formula; symmetry; system; functional; remark; result
amorphous In-Ga-Zn oxide (In:Ga:Zn = 1:3:2); -; "O atom (of a hydroxyl; neighbours Ga at 1.85 Å (which has 4 O), Zn at 2.12 Å (5 O); H at 0.968 Å; 0.97 Å from the defect) at interstitial H (charge +1; as a hydroxyl; nearest metals Ga at 2.4 Å, Zn at 2.5 Å, Zn at 2.8 Å, Zn at 2.9 Å and Zn at 2.9 Å), 1 eV broadening, energy scale calibrated to ZnO's measured peak"; LAK with a full core hole on r2SCAN geometries; "not checked against measurements; a learned potential made the glass"; "O K-edge XAS peak cross-section (1st of 2 peaks) 1.48 Mb; O K-edge absorption cross section at the 2nd of 2 peaks 0.61 Mb"
a-In2O3; -; O atom (bonded to 3 In at 2.07 to 2.22 Å), defect-free, quenched sample 3; HSE06 on r2SCAN geometries; "such values missed their lab check; a learned potential made the glass"; ¹⁷O quadrupolar coupling constant C_Q 4.19 MHz
the gas-phase dissociative electron attachment e⁻ + HfCp(NH2) → HfCp + NH2⁻; -; -; PBE0-D3(BJ)//ωB97X-D3(BJ); not checked against measurements; thermodynamic energy threshold E_thr at 0 K 3.87 eV
iridium; Fm-3m, cubic; C interstitial defect, under 1 bar each of CH4 and H2, if no compound forms; RPBE on rescaled r2SCAN geometries; the same calculation in r2SCAN missed its lab check on heats of solution; "log10 of the carbon solubility (atoms per host atom) at 100 °C -42.5; log10 of the carbon solubility (atoms per host atom) at 400 °C -21.3; log10 of the carbon solubility (atoms per host atom) at 800 °C -11.2"
O-covered Cu(111) at a coverage of 27.3 O atoms/nm², starting from the clean surface; -; reaction 1/2 O2(g) → O(surface), 0.66 nm² cell; RPBE//r2SCAN+rVV10; "r2SCAN+rVV10 missed its lab check; a rebuilt layer, which a real surface needn't reach"; "avg. reaction energy, zero to current coverage -0.87 eV; incremental reaction energy, averaged from 18.2 per nm² up to this coverage -0.84 eV"
H2O2-mediated cleavage of the Zr–N bond in aqueous solution (O–O bond preserved, oxidised zirconium nitride surface modelled as a ZrF3-NHZr(OH)3 cluster); -; 3 further explicit waters, etchant at 1 mol/L, a path on which the metal first binds the new group; ωB97M-V/SMD//B3LYP-D4; "this method missed its lab check; includes the metal's uptake of water; the metal may hold too few waters; forms with a further bridge, which can be much lower, were left out"; ΔE_elec of the product complex vs. separated reactants -280.9 kJ mol⁻¹
the reaction MoF6* + H* → MoF5* + HF* on Mo(110) precovered with 10.7 H per nm²; -; 1.12 nm² cell; harmonic transition-state theory on rev-vdW-DF2; "this method missed its lab check on clean surfaces' barriers; a bond is so stretched that an adsorbate may be little more than its pieces; an adsorbed state may be short-lived; a ligand has nearly left the adsorbed molecule; may be too fast, as any rise to the separated fragments isn't counted"; "log₁₀(k1/s⁻¹), forward step, per site with θ = 1 for each adsorbed reactant, T = 200 °C -0.3; log₁₀(k1/s⁻¹), forward step, per site with θ = 1 for each adsorbed reactant, T = 300 °C 1.9; log₁₀(k1/s⁻¹), forward step, per site with θ = 1 for each adsorbed reactant, T = 400 °C 3.5"
hydroxylated monoclinic HfO2 (-111) facet with 2.3 terminal OH and 2.3 μ-OH groups per nm²; -; "surface O atom (bonded to H and Hf, and to Si of the adsorbate; 0.1 Å above the adsorbate-free surface's top heavy atom) beside reacted SiCl2 (split into ClSi (on Hf and O) and Cl (on Hf)), coverage 0.76 per nm²"; PBEsol ΔSCF on r2SCAN+rVV10 geometries; "its lab check passed, but had no case like this; other products may be lower"; "oxygen 1s ionisation energy referred to the adsorbate-free surface's vacuum level after calibration against a single measured line 538.05 eV; O 1s core-level shift with respect to the substrate line 2.70 eV"
amorphous Si3N4 with 4.3 NH2 and 4.3 NH per nm²; -; reaction N-H* + Mo(NMe2)4 → N-Mo(NMe2)3* + HNMe2 (Mo(NMe2)4 = tetrakis(dimethylamido)molybdenum), 1.16 nm² cell, gas at 10 Pa; transition-state theory on r2SCAN+rVV10; "this method missed its lab check on sticking probabilities; its edge-sharing tetrahedra may be unusually reactive; one patch of a glass that a learned potential made; the slab has a lower form"; log10 of the fraction of impinging molecules that react at 250 °C -5.7
a-Ga2O3; -; "Ga atom (bonded to 5 O; 3.46 Å from the defect) at interstitial H (charge -1; as H on metal; nearest metals Ga at 1.5 Å, Ga at 1.9 Å, Ga at 2.9 Å, Ga at 3.2 Å and Ga at 3.3 Å)"; r²SCAN; "such values missed their lab check; a learned potential made the glass; usually not the lowest form at this charge"; "C_Q(⁷¹Ga) -20.3 MHz; asymmetry parameter η of the electric field gradient tensor 0.89"
B4 zinc oxide; -; Cu replacing Zn complexed with a H interstitial defect, charge +1, spin 1/2, about Cs symmetry, nucleus: H with 1 O at 0.96 Å and 1 Cu at 1.99 Å, part of the defect, 1.99 Å from the atom with the most spin; DD-PBE0 on HSE06 geometries; -; "¹H Fermi contact coupling 0.93 MHz; axial component b of the ¹H hyperfine tensor (with A∥ = a + 2b) 5.81 MHz; Voronoi spin population of the atom -0.008 electrons"
adsorbate-free Si(100) with buckled Si-Si dimers in a p(2×2) arrangement; -; C atom (bonded to 2 H, O and C) of intact adsorbed EtOH, coverage 0.85 per nm²; r2SCAN+rVV10; -; "C-H bond distance 1.09 Å; C-O bond distance 1.48 Å; C–C bond length 1.50 Å; height h above the top non-H atom of the adsorbate-free slab 1.5 Å"